interstitial H in amorphous In-Sn oxide (In:Sn = 9:1), 153-atom sample no. 3, Fermi level at the conduction band minimum, against ½H2 | DFT-r2SCAN (remark: a learned potential made the glass; the activation energy is too high, to judge by measurements on In-Ga-Zn oxides) | ΔEf(min) + ΔEm(long-range) for charge state +1 -0.31 eV
(0001)-oriented 4H-SiC in which every outermost silicon atom carries one hydrogen atom, etch step (*C)3Si• + FNO(g) → (*C)3SiF + NO(g) (the dangling bond taking F from FNO), in-plane cell area of 0.98 nm² | HSE06-D3(BJ)//r²SCAN+rVV10 with a CCSD(T) cluster correction (remark: this method missed its lab check on barriers; no saddle was found; on the hexagonally stacked one of this polytype's two terraces; semilocal DFT tends to lower or remove radicals' barriers) | overall energy barrier (largest increase from any state to a subsequent one, including desorption) 0.11 eV